First-principles data

HfO2 (amorphous, 6.7 surface OH per nm²), surface Hf atom (bonded to 6 O, and to N of the adsorbate; 1.4 Å below the adsorbate-free surface's top heavy atom) beside intact adsorbed HfCp(NMe2)3, at a coverage of 0.84/nm² by r2SCAN ΔSCF on r2SCAN+rVV10 geometries (remark: its lab check passed, but had no case like this; one small patch, and a learned potential made the glass; at best metastable, as a reacted form is lower; a bond of the surface opens; less sure for a transition metal in a compound) => binding energy offset of the hafnium 4f7/2 photoemission peak from the substrate's own peak 0.50 eV, initial-state contribution to the Hf 4f7/2 core-level shift relative to the substrate peak 0.41 eV, final-state component of the Hf 4f7/2 CLS (referenced to the substrate line) 0.09 eV